1. the gas-phase silylation Zn(CH3)2 + SiH4 → Zn(SiH3)(CH3) + CH4: ωB97X-D3(BJ) Zn-Si distance (new bond in the first product) 2.36 Å, Zn-Si Mayer bond order (new bond in the first product) 0.93, Hirshfeld charge on the Zn in the first product 0.41 e, H-C distance (new bond in the second product) 1.10 Å, H-C Mayer bond order (new bond in the second product) 1.00